Computed values

compound; space group; system; method; electron affinity χ [eV]
orthorhombic Ga₃P₂As(110); Cmc2₁, #36; 11.4 Å film; DFT (PBEsol); 3.96